Simulation summary

freestanding HfO2 membrane with (001) faces and 6 cation layers, derived from the antipolar orthorhombic Pbca polymorph, top and bottom surfaces each with 5 H2O added per 52 Å², Miller indices of the 10.0 × 5.2 × 5.0 Å cell; PBEsol on r2SCAN+rVV10 geometries (remark: not checked against measurements; some molecules are loosely bound and turn easily; sensitive to the arrangement of H); magnitude of the vacuum-level offset between the two faces 0.01 eV
unsupported 8-cation-layer Hf0.5Zr0.5O2 (-101) slab cleaved from the monoclinic P21/c phase, Hf and Zr on alternate atomic planes, top and bottom surfaces each with 1 O exchanged for 1 NH per 35 Å² cell; PBEsol on r2SCAN+rVV10 geometries (remark: not checked against measurements; sensitive to the arrangement of H); magnitude of the vacuum-level offset between the two faces 0.01 eV
freestanding ZrO2 membrane with (100) faces and 6 cation layers, derived from the antipolar orthorhombic Pbca polymorph, top and bottom surfaces each with 2 HCl added per 27 Å², Miller indices of the 10.1 × 5.3 × 5.1 Å cell; HSE06 on r2SCAN+rVV10 geometries (remark: not checked against measurements; sensitive to the arrangement of H); magnitude of the vacuum-level offset between the two faces 0.01 eV; ionization energy shift with respect to the bare film (referenced to the bulk band edge, average of both faces) 1.12 eV